Formula  Space group  Functional  Remark  Enthalpy of formation [eV atom⁻¹]
Pb3Sn2S4Se  R3m, #160  DFT-r2SCAN  doubtful: it includes the strain energy of another functional's geometry  -0.58
TaVO5  P2/m, #10  DFT-PBE  -  -2.54